Calculations on Sr2TiRuO6 in I4/m, No. 87 (+1% isotropic strain within the (001) plane) with revPBE yield a density of states within about 0.2 eV of the Fermi level of 0.263 states/eV per atom, a spin polarisation near the Fermi level of -72.50 % and a largest spin moment on one atom of 1.248 μB.